Computed values

Calculations on PtSi2O6 in C2, #5 with DFT-r2SCAN yield a ΔHf of -2.17 eV per atom. With r2SCAN+rVV10, we obtain for Sb3Te7 in C2, #5 a ρ_calc of 6.33 g/cm3, a ΔE vs. competing phases of 12 meV/atom and a cohesive energy per atom of 2.68 eV per atom.